Calculations on a surface Hf atom (bonded to 6 O, and to F of the adsorbate; 1.5 Å below the adsorbate-free surface's top heavy atom) beside reacted MoF6 (split into F5MoO (with O from the slab, on Hf) and F (on Hf)) on hydroxylated monoclinic HfO2(001), with 7.6 bridging OH per nm² (coverage 0.95 per nm²) with r2SCAN+rVV10 (remark: other products may be lower) yield a minimum Hf–O bond length of 2.01 Å, a largest bonded Hf–O distance of 2.25 Å and a Hf(surface)-F(adsorbate) bond distance of 2.16 Å. Calculations on a Hf atom (bonded to 4 O, and to O of the surface) of intact adsorbed Hf(OEt)4 on amorphous SiO2 with 4.1 OH per nm² (coverage 0.34 per nm²) with r2SCAN+rVV10 (remark: one small patch, and a learned potential made the glass; the surface is metastable, as it has a lower form; at best metastable, as a reacted form is lower) yield a minimum Hf–O bond length of 1.91 Å, a largest bonded Hf–O distance of 2.01 Å, a bond length between adsorbate Hf and surface O of 2.37 Å and a height above the topmost non-hydrogen atom of the adsorbate-free surface of 1.6 Å.